Calculated properties

According to DFT-r2SCAN, TaV2Ga (P4/mmm) has a DOS within ~0.4 eV of EF of 0.792 states/eV per atom.